When TiWSi4 [Amm2] (-3.6% uniaxial strain along [001]) is calculated with PBEsol, the DOS near EF (about ±0.2 eV) is 0.475 states/eV per atom, the strain energy Es is 13.96 meV atom⁻¹ and the tension-positive uniaxial stress is -9.482 GPa.
We ran optB86b-vdW on an ultrathin sheet of CrWSn2S8 (in-plane εxx = εyy = +1.5%) (remark: doubtful: the average over energy may be far from the value at the Fermi level itself, and can even change the other way) and found that its DOS near EF (about ±0.2 eV) is 0.396 states/eV per atom.
We ran SCAN on tetragonal Cr2Nb2CN [P4mm] (-1.5% uniaxial deformation along [100]) and found that its DOS near EF (about ±0.2 eV) is 0.382 states/eV per atom.
When orthorhombic WTaAs2 [Pmm2] is calculated with r2SCAN, the DOS near EF (about ±0.2 eV) is 0.396 states/eV per atom and the mean carrier speed at the Fermi energy is 4.353 10⁵ m/s.
We ran PBE on HfSiC2 [Pmm2] and found that its DOS near EF (about ±0.2 eV) is 0.366 states/eV per atom.
We ran WC on orthorhombic WB4 [Immm] and found that its DOS near EF (about ±0.2 eV) is 0.082 states/eV per atom.
We ran PBEsol on a sheet of W2ReMoO8 and found that its DOS near EF (about ±0.2 eV) is 0.338 states/eV per atom.
When tetragonal GaTi3 [I4/mmm] is calculated with LDA, the DOS near EF (about ±0.2 eV) is 0.922 states/eV per atom and the mean carrier speed at the Fermi energy is 2.627 10⁵ m/s.
In experiments on Fe0.5Ni0.5 (alloy, Fm-3m), the ordered moment is 2.54 μB (single crystal, for Fe, 300 K, disordered, neutron scattering). We ran LDA on tetragonal FeNi [P4/nmm] (initial space group P4/nmm) and found that its DOS near EF (about ±0.2 eV) is 0.962 states/eV per atom, its mean carrier speed at the Fermi energy is 2.920 10⁵ m/s, its near-EF spin polarization is -25.71 % and its largest local magnetic moment (spin contribution) is 2.389 Bohr magnetons.
When Ca3Sr [Pm-3m] is calculated with r2SCAN (remark: doubtful), the DOS near EF (about ±0.2 eV) is 1.291 states/eV per atom and the mean carrier speed at the Fermi energy is 3.867 10⁵ m/s.
When hexagonal ReNbS4 [P-6m2] is calculated with r2SCAN, the DOS near EF (about ±0.2 eV) is 0.705 states/eV per atom.
We ran PBE on tetragonal Ga2CoRu [P4/mmm] (at 6 gigapascals) and found that its DOS near EF (about ±0.2 eV) is 0.567 states/eV per atom and its mean carrier speed at the Fermi energy is 3.692 10⁵ m/s.
When FeB-type TiSi [Pnma] (+3% uniaxial deformation along [010]) is calculated with PBEsol, the DOS near EF (about ±0.2 eV) is 0.296 states/eV per atom, the strain energy Es is 8.525 meV atom⁻¹ and the tension-positive uniaxial stress is 6.229 GPa.
Experimentally, AlMn3C (Pm-3m) has an ordered moment of 1.25 μB (perovskite type, for Mn). When cubic AlMn3C [Pm-3m] is calculated with LDA, the DOS near EF (about ±0.2 eV) is 1.097 states/eV per atom, the near-EF spin polarization is -32.48 % and the largest local magnetic moment (spin contribution) is 2.405 Bohr magnetons.
When bcc La is calculated with r2SCAN, the DOS near EF (about ±0.2 eV) is 2.744 states/eV per atom and the mean carrier speed at the Fermi energy is 2.929 10⁵ m/s.
We ran PBEsol on MnP-type FeP (remark: doubtful) and found that its DOS near EF (about ±0.2 eV) is 0.258 states/eV per atom.
When orthorhombic Al5Ag2Ni [Pmm2] (under biaxial strain of -2.4% in the (001) plane) is calculated with r2SCAN, the DOS near EF (about ±0.2 eV) is 0.377 states/eV per atom.
We ran PBEsol on tetragonal In5RhSm [P4/mmm] and found that its DOS near EF (about ±0.2 eV) is 1.694 states/eV per atom, its near-EF spin polarization is 80.21 % and its largest local magnetic moment (spin contribution) is 5.416 Bohr magnetons.
We ran r2SCAN on rhombohedral CdGePSb [R3m] (fixed CdGePAs cell) (remark: doubtful) and found that its DOS near EF (about ±0.2 eV) is 0.479 states/eV per atom.
When rhombohedral Pb2NCl [R-3m] is calculated with LDA, the DOS near EF (about ±0.2 eV) is 0.146 states/eV per atom, the GH is 23.01 GPa, the Young's modulus (Voigt–Reuss–Hill average) is 62.07 GPa, the stiffness matrix element C11 is 91.37 GPa, the stiffness matrix element C12 is 47.96 GPa and the stiffness matrix element C13 is 55.24 GPa.
When CuAs2 [Pnnm] is calculated with LDA, the DOS near EF (about ±0.2 eV) is 0.392 states/eV per atom.
When CaCu5-type Ni5Th (under biaxial strain of +1.5% in the (0001) plane) is calculated with LDA, the DOS near EF (about ±0.2 eV) is 1.241 states/eV per atom, the near-EF spin polarization is -6.76 % and the largest local magnetic moment (spin contribution) is 0.098 Bohr magnetons.
When tetragonal IrLaSi3 [I4mm] (under biaxial strain of -2.25% in the (110) plane) is calculated with AM05, the DOS near EF (about ±0.2 eV) is 0.320 states/eV per atom, the strain energy Es is 14.21 meV atom⁻¹ and the ⟨σ∥⟩ (tension positive) is -5.733 GPa.
We ran PBE on orthorhombic PtSi (under biaxial strain of +3% in the (100) plane) and found that its DOS near EF (about ±0.2 eV) is 0.257 states/eV per atom.
We ran RPBE+D3 on rhombohedral CuAl [R-3m] (+1.5% uniaxial deformation along [0001]) and found that its DOS near EF (about ±0.2 eV) is 0.325 states/eV per atom and its mean carrier speed at the Fermi energy is 9.254 10⁵ m/s.
We ran r2SCAN on an ultrathin sheet of Nb2Ta2SSe7 and found that its DOS near EF (about ±0.2 eV) is 0.538 states/eV per atom.
When trigonal MgGe2SnTe5 [P3m1] is calculated with SCAN, the DOS near EF (about ±0.2 eV) is 0.577 states/eV per atom.
We ran PBE on NiAs-type TiS and found that its DOS near EF (about ±0.2 eV) is 0.621 states/eV per atom.
When tetragonal RuNb3CN2 [I4mm] (at 4 gigapascals) is calculated with PBE, the DOS near EF (about ±0.2 eV) is 0.580 states/eV per atom.
When tetragonal CrRuHfN3 [I4mm] is calculated with LDA, the DOS near EF (about ±0.2 eV) is 0.521 states/eV per atom, the near-EF spin polarization is 55.90 % and the largest local magnetic moment (spin contribution) is 2.525 Bohr magnetons.
We ran PBE on antiperovskite InTi3C [Pm-3m] and found that its DOS near EF (about ±0.2 eV) is 0.698 states/eV per atom.
We ran PBEsol on orthorhombic NiTiGe2 [Pmn21] ((001) biaxial strain, ε∥ = -2.25%, ε⊥ = 0) and found that its DOS near EF (about ±0.2 eV) is 0.375 states/eV per atom, its strain energy Es is 15.00 meV atom⁻¹ and its ⟨σ∥⟩ (tension positive) is -7.868 GPa.